PBE run on CaCd₂P₂ (space group P3̄m1) finished: heat of formation = -0.6 eV per atom
r2SCAN run on TiPt₂S₂Se₄ (space group P3m1) (remark: doubtful: it includes the strain energy of another functional's geometry) finished: heat of formation = -0.7 eV per atom
PW91 run on Ti₃VO₈ (space group C2/m) (remark: doubtful: it includes the strain energy of another functional's geometry) finished: heat of formation = -2.9 eV per atom
PBEsol run on Li3NbTe4 (space group P-43m) finished: heat of formation = -0.6 eV per atom
SevenNet-0 (machine-learned potential) run on KLaSiCO₆ (space group Pmn2₁) finished: heat of formation = -2.4 eV per atom
LDA run on ScInGaAlO₆ (space group R3) (remark: doubtful: it includes the strain energy of another functional's geometry) finished: heat of formation = -2.8 eV per atom
PET-OMAD-S (machine-learned potential) run on Si₂CGe (space group P3m1) finished: heat of formation = 0.3 eV per atom
LDA run on ordered PtSe₀.₇₅S₀.₇₅Te₀.₅, atomically thin sheet (remark: doubtful: it includes the strain energy of another functional's geometry) finished: heat of formation = -0.4 eV per atom